Calculated properties

According to DFT (r2SCAN), BeCdO2 (Pmc21) has a computed minimum direct energy gap of 1.732 eV.